Simulation summary

| Formula | Space group | System | Functional | Remark | Result | lab value |
|---|---|---|---|---|---|---|
| L10 CoPt | P4/mmm | ε_biax = -0.75% in the (001) plane | LDA | - | computed energy gap 0.00 eV | unstrained CoPt (phase not stated): band gap 0 eV (metallic, no gap) |
| FeCu2Co2Pt4 | Cm | - | r²SCAN | - | E_form -0.16 eV/atom | - |
| Fe3Sn2 | R-3m | at 4.5 GPa | PBEsol+DMFT | - | largest lasting magnetic moment of any d shell in the paramagnetic regime 1.371 μB; maximum instantaneous local moment of a d shell 2.111 μB; QP mass enhancement 3.326 | - |
| orthorhombic Ba₃NbO₅ | Immm | - | PBEsol | - | density of states within about 0.2 eV of the Fermi energy 0.452 states/eV per atom | - |
| Hg4Cd3Se2Te5 | R3m | - | PET-OMAD-S (machine-learned potential) | - | mean atomic volume 32.7 A^3/atom | - |
| W3CrO12 | I4mm | on the lattice of W3MoO12 | r²SCAN | - | average nearest-neighbor distance 1.794 Å; mean Cr-site bond distance (CN = 5) 1.804 Å | - |
| orthorhombic RhSn₂ | Cmce | +2% (010) biaxial strain, out-of-plane dimension fixed | HSE06 | - | computed energy gap 0.00 eV | unstrained RhSn2 (C16, I4/mcm): band gap 0 eV (a metal, no gap) |
| BeCd5O6 | P3m1 | - | SevenNet-l3i5 (machine-learned potential) | without LO-TO splitting | top zone-centre optical mode 912 cm⁻¹ | - |
| SrCl2 | P-3m1 | - | vdW-DF3-opt1 | - | E_form -2.66 eV/atom | SrCl2 (cubic, Fm-3m): formation enthalpy -2.864 eV/atom (298 K) |
| orthorhombic ordered Sr₀.₅Ca₀.₅MgAg₂ | Pmm2 | ε_biax = +1.2% in the (010) plane | r²SCAN | - | cell parameter a 4.810 Å; b-axis length 7.056 Å; cell length c 5.842 Å; mass per unit volume 5.091 g/cm³; average nearest-neighbor distance 2.911 Å; distance from calcium to the closest atom in its first coordination shell 3.176 Å | - |
| cubic LaSi₃ | Pm-3m | - | MACE-MPA-0 (machine-learned potential) | - | νH 0.295; polycrystalline P-wave velocity 5.409 km s⁻¹; transverse sound velocity vt of the polycrystalline aggregate 2.917 km s⁻¹; elastic Debye temperature θD 356.9 K | - |
| orthorhombic Zr₂PtSi₂ | Immm | - | r²SCAN | - | mean atomic volume 16.9 A^3/atom | - |